First-principles data

r2SCAN on HSE06 geometries run on Si-I, B_Si–Mn_i center, charge 0, spin 2, about Cs symmetry, nucleus: Si with 4 Si at 2.35 to 2.36 Å, 4.8 Å from the atom with the most spin, mean of 2 alike finished: net spin within the atom's Voronoi cell = 0.020 electrons